DFT results

harmonic transition-state theory on r2SCAN+rVV10//rev-vdW-DF2 run on *CCN → *C2 + *N over Ir(111) (remark: the same calculation in rev-vdW-DF2 missed its lab check on barriers) finished: log10 of the forward rate constant in s⁻¹ at 200 °C = -12.5, log10 of the forward rate constant in s⁻¹ at 300 °C = -8.2, log10 of the forward rate constant in s⁻¹ at 400 °C = -5.1, lg(k_rev/s⁻¹) at 300 °C, site-normalised, unit coverages = -4.4
harmonic transition-state theory on RPBE//rev-vdW-DF2 run on the reaction NH3* → NH2* + H* on Mo(321) finished: log10 of the forward rate constant in s⁻¹ at 200 °C = 5.8, log10 of the forward rate constant in s⁻¹ at 300 °C = 6.9, log10 of the forward rate constant in s⁻¹ at 400 °C = 7.6, lg(k_rev/s⁻¹) at 300 °C, site-normalised, unit coverages = -4.1, log10 of the reactive uptake coefficient per gas-surface collision at T = 300 °C = -2.3
harmonic transition-state theory on r2SCAN+rVV10//rev-vdW-DF2 run on reaction SiCH3* → CH3* + Si* on Si-terminated C54-TiSi2(111) (remark: the same calculation in rev-vdW-DF2 missed its lab check on barriers; the surface itself rearranges) finished: log10 of the forward rate constant in s⁻¹ at 200 °C = -2.0, log10 of the forward rate constant in s⁻¹ at 300 °C = 0.6, log10 of the forward rate constant in s⁻¹ at 400 °C = 2.4, lg(k_rev/s⁻¹) at 300 °C, site-normalised, unit coverages = 3.4
harmonic transition-state theory on RPBE//rev-vdW-DF2 run on elementary step Ti(NH2)Br2* + H* → Ti(NH2)Br* + HBr* on N/Ti-terminated TiN(100) (remark: the saddle is only one stage's, and another may be higher; freeing the products takes more than this barrier; DFT didn't follow the whole path; a reactant or product has no intact minimum) finished: log10 of the forward reaction rate per site in s⁻¹ at unit coverages and 200 °C = -8.1, log10 of the forward reaction rate per site in s⁻¹ at unit coverages and 300 °C = -4.4, log10 of the forward reaction rate per site in s⁻¹ at unit coverages and 400 °C = -1.9
harmonic transition-state theory on optB88-vdW//rev-vdW-DF2 run on *CH3C(O)C(CH)CH2 → *CH2C(CH)C(CH2)O + *H over Ru(10-11) (remark: the same calculation in rev-vdW-DF2 missed its lab check on barriers) finished: log10 of the forward rate constant in s⁻¹ at 200 °C = 7.2, log10 of the forward rate constant in s⁻¹ at 300 °C = 8.2, log10 of the forward rate constant in s⁻¹ at 400 °C = 8.9, lg(k_rev/s⁻¹) at 300 °C, site-normalised, unit coverages = 6.3
harmonic transition-state theory on rev-vdW-DF2 run on the reaction SiHOC(CH3)(CHC(CH3)(O))* → SiOC(CH3)(CHC(CH3)(O))* + H* on Si-terminated IrSi(011) (axes b < a < c) (remark: this method missed its lab check on barriers) finished: log10 of the forward rate constant in s⁻¹ at 200 °C = 5.3, log10 of the forward rate constant in s⁻¹ at 300 °C = 6.7, log10 of the forward rate constant in s⁻¹ at 400 °C = 7.7, lg(k_rev/s⁻¹) at 300 °C, site-normalised, unit coverages = 10.4
harmonic transition-state theory on r2SCAN+rVV10//rev-vdW-DF2 run on loss of one I atom from adsorbed CH3I to the Ni/Si-terminated NiSi(111) surface, leaving CH3* and I* (remark: the same calculation in rev-vdW-DF2 missed its lab check on barriers) finished: log10 of the forward rate constant in s⁻¹ at 200 °C = 5.7, log10 of the forward rate constant in s⁻¹ at 300 °C = 6.9, log10 of the forward rate constant in s⁻¹ at 400 °C = 7.7, lg(k_rev/s⁻¹) at 300 °C, site-normalised, unit coverages = -13.9, log10 of the reactive uptake coefficient per gas-surface collision at T = 300 °C = -2.3
harmonic transition-state theory on optB88-vdW//rev-vdW-DF2 run on reaction CH2CHCH2* + O* → CH2CHCH* + OH* on the Rh(111) surface (remark: the same calculation in rev-vdW-DF2 missed its lab check on barriers) finished: log10 of the forward reaction rate per site in s⁻¹ at unit coverages and 200 °C = -2.6, log10 of the forward reaction rate per site in s⁻¹ at unit coverages and 300 °C = 0.1, log10 of the forward reaction rate per site in s⁻¹ at unit coverages and 400 °C = 2.0, lg(k_rev/s⁻¹) at 300 °C, site-normalised, unit coverages = 3.6
harmonic transition-state theory on r2SCAN+rVV10//rev-vdW-DF2 run on *CNH → *CN + *H over Cu(111) (remark: the same calculation in rev-vdW-DF2 missed its lab check on barriers) finished: log10 of the forward rate constant in s⁻¹ at 200 °C = 5.0, log10 of the forward rate constant in s⁻¹ at 300 °C = 6.4, log10 of the forward rate constant in s⁻¹ at 400 °C = 7.3, lg(k_rev/s⁻¹) at 300 °C, site-normalised, unit coverages = 2.7
harmonic transition-state theory on RPBE//rev-vdW-DF2 run on the reaction Al(CH3CH(CH3)O)(N(CH3)2)2* → Al(CH3CH(CH3)O)(N(CH3)2)* + N(CH3)2* on Al-terminated γ-TiAl(110) finished: log10 of the forward rate constant in s⁻¹ at 200 °C = 8.9, log10 of the forward rate constant in s⁻¹ at 300 °C = 9.8, log10 of the forward rate constant in s⁻¹ at 400 °C = 10.5, lg(k_rev/s⁻¹) at 300 °C, site-normalised, unit coverages = 7.5, log10 of the reactive uptake coefficient per gas-surface collision at T = 300 °C = -1.3
harmonic transition-state theory on r2SCAN+rVV10//rev-vdW-DF2 run on the reaction SiBr4* → SiBr3* + Br* on Si-terminated HfSi(210) (axes b < c < a) (remark: the same calculation in rev-vdW-DF2 missed its lab check on barriers) finished: log10 of the forward rate constant in s⁻¹ at 200 °C = 10.6, log10 of the forward rate constant in s⁻¹ at 300 °C = 11.0, log10 of the forward rate constant in s⁻¹ at 400 °C = 11.2, lg(k_rev/s⁻¹) at 300 °C, site-normalised, unit coverages = -10.8, log10 of the reactive uptake coefficient per gas-surface collision at T = 300 °C = 0.0
harmonic transition-state theory on RPBE//rev-vdW-DF2 run on chlorine abstraction from adsorbed Al(CH3CH(CH2)CH3)3Cl by the aluminum/cobalt-terminated (110) face of CoAl to leave Al(CH3CH(CH2)CH3)3 and Cl on the surface (remark: the program warned about an electronic state; the barrier may be too low, as DFT didn't follow the whole path) finished: log10 of the forward rate constant in s⁻¹ at 200 °C = 12.5, log10 of the forward rate constant in s⁻¹ at 300 °C = 12.5, log10 of the forward rate constant in s⁻¹ at 400 °C = 12.6, lg(k_rev/s⁻¹) at 300 °C, site-normalised, unit coverages = 10.0
harmonic transition-state theory on RPBE//rev-vdW-DF2 run on the reaction CH3CH(CH2)NC(CH3)O* + O* → CH3CH(CH)NC(CH3)O* + OH* on Co(0001) finished: log10 of the forward reaction rate per site in s⁻¹ at unit coverages and 200 °C = 3.4, log10 of the forward reaction rate per site in s⁻¹ at unit coverages and 300 °C = 5.2, log10 of the forward reaction rate per site in s⁻¹ at unit coverages and 400 °C = 6.4, lg(k_rev/s⁻¹) at 300 °C, site-normalised, unit coverages = 5.6
harmonic transition-state theory on r2SCAN+rVV10//rev-vdW-DF2 run on reaction TaH2(Cp)* → TaH(Cp)* + H* on Si-terminated TaSi2(10-12) (remark: the same calculation in rev-vdW-DF2 missed its lab check on barriers; the surface itself rearranges) finished: log10 of the forward rate constant in s⁻¹ at 200 °C = 11.6, log10 of the forward rate constant in s⁻¹ at 300 °C = 11.9, log10 of the forward rate constant in s⁻¹ at 400 °C = 12.1
harmonic transition-state theory on r2SCAN+rVV10//rev-vdW-DF2 run on loss of one H atom from adsorbed C2H5 to the Al/Rh-terminated RhAl(110) surface, leaving CH3CH* and H* (remark: the same calculation in rev-vdW-DF2 missed its lab check on barriers) finished: log10 of the forward rate constant in s⁻¹ at 200 °C = 8.4, log10 of the forward rate constant in s⁻¹ at 300 °C = 9.1, log10 of the forward rate constant in s⁻¹ at 400 °C = 9.6, lg(k_rev/s⁻¹) at 300 °C, site-normalised, unit coverages = 8.7
harmonic transition-state theory on rev-vdW-DF2 run on surface reaction AlH2(acac)(ads) → AlH2(ads) + acac(ads) on Al/Ni-terminated NiAl(110), acac: acetylacetonate (remark: this method missed its lab check on barriers) finished: log10 of the forward rate constant in s⁻¹ at 200 °C = -1.7, log10 of the forward rate constant in s⁻¹ at 300 °C = 0.8, log10 of the forward rate constant in s⁻¹ at 400 °C = 2.6, lg(k_rev/s⁻¹) at 300 °C, site-normalised, unit coverages = 9.3, log10 of the reactive uptake coefficient per gas-surface collision at T = 300 °C = -0.7
harmonic transition-state theory on rev-vdW-DF2 run on cleavage of iodine from surface-bound SiF3I, with SiF3 and I both staying adsorbed, on CoSi2(111) terminated by silicon (remark: this method missed its lab check on barriers) finished: log10 of the forward rate constant in s⁻¹ at 200 °C = 7.8, log10 of the forward rate constant in s⁻¹ at 300 °C = 8.6, log10 of the forward rate constant in s⁻¹ at 400 °C = 9.2, lg(k_rev/s⁻¹) at 300 °C, site-normalised, unit coverages = -3.3, log10 of the reactive uptake coefficient per gas-surface collision at T = 300 °C = -5.1
harmonic transition-state theory on RPBE//rev-vdW-DF2 run on Ta(NH3)F2_ads → Ta(NH2)(HF)F_ads on TaN(10-11) (ε phase, N surface termination) (remark: only an estimate, as no saddle converged; further bonds break past the saddle) finished: log10 of the forward rate constant in s⁻¹ at 200 °C = -10.2, log10 of the forward rate constant in s⁻¹ at 300 °C = -6.2, log10 of the forward rate constant in s⁻¹ at 400 °C = -3.3, log10 kr (s⁻¹) for the reverse reaction at 300 °C = 2.8
harmonic transition-state theory on optB88-vdW//rev-vdW-DF2 run on the reaction Al(C2H5)F* → AlF* + C2H5* on Al/Ir-terminated IrAl(110) (remark: the same calculation in rev-vdW-DF2 missed its lab check on barriers) finished: log10 of the forward rate constant in s⁻¹ at 200 °C = 3.9, log10 of the forward rate constant in s⁻¹ at 300 °C = 5.4, log10 of the forward rate constant in s⁻¹ at 400 °C = 6.5, lg(k_rev/s⁻¹) at 300 °C, site-normalised, unit coverages = 5.8
harmonic transition-state theory on rev-vdW-DF2 run on cleavage of chlorine from surface-bound AlH(CH3)2Cl, with AlH(CH3)2 and Cl both staying adsorbed, on RuAl(100) terminated by aluminum (remark: this method missed its lab check on barriers) finished: log10 of the forward rate constant in s⁻¹ at 200 °C = 11.4, log10 of the forward rate constant in s⁻¹ at 300 °C = 11.6, log10 of the forward rate constant in s⁻¹ at 400 °C = 11.8, lg(k_rev/s⁻¹) at 300 °C, site-normalised, unit coverages = 11.3
harmonic transition-state theory on RPBE//rev-vdW-DF2 run on formation of OH* and I* from HI* and O* on the Ni-terminated (100) facet of delta-Ni2Si (axis convention b < a < c) finished: log10 of the forward reaction rate per site in s⁻¹ at unit coverages and 200 °C = 11.1, log10 of the forward reaction rate per site in s⁻¹ at unit coverages and 300 °C = 11.3, log10 of the forward reaction rate per site in s⁻¹ at unit coverages and 400 °C = 11.5, lg(k_rev/s⁻¹) at 300 °C, site-normalised, unit coverages = 0.1
harmonic transition-state theory on r2SCAN+rVV10//rev-vdW-DF2 run on the reaction CH2NH2* → CHNH2* + H* on Ru/Si-terminated CsCl-type RuSi(110) (remark: the same calculation in rev-vdW-DF2 missed its lab check on barriers) finished: log10 of the forward rate constant in s⁻¹ at 200 °C = 6.5, log10 of the forward rate constant in s⁻¹ at 300 °C = 7.5, log10 of the forward rate constant in s⁻¹ at 400 °C = 8.3, lg(k_rev/s⁻¹) at 300 °C, site-normalised, unit coverages = 8.0
harmonic transition-state theory on optB88-vdW//rev-vdW-DF2 run on dissociation of adsorbed Si3H8 into SiH3SiHSiH3* and H* on Si-terminated t-WSi2(112) (tetragonal) (remark: the same calculation in rev-vdW-DF2 missed its lab check on barriers) finished: log10 of the forward rate constant in s⁻¹ at 200 °C = 8.6, log10 of the forward rate constant in s⁻¹ at 300 °C = 9.2, log10 of the forward rate constant in s⁻¹ at 400 °C = 9.6, lg(k_rev/s⁻¹) at 300 °C, site-normalised, unit coverages = -1.7, log10 of the reactive uptake coefficient per gas-surface collision at T = 300 °C = -2.0
harmonic transition-state theory on r2SCAN+rVV10//rev-vdW-DF2 run on reaction AlH(Cp)* → Al(Cp)* + H* on Al-terminated θ-CuAl2(001) (remark: the same calculation in rev-vdW-DF2 missed its lab check on barriers) finished: log10 of the forward rate constant in s⁻¹ at 200 °C = 8.7, log10 of the forward rate constant in s⁻¹ at 300 °C = 9.4, log10 of the forward rate constant in s⁻¹ at 400 °C = 9.9, lg(k_rev/s⁻¹) at 300 °C, site-normalised, unit coverages = 11.7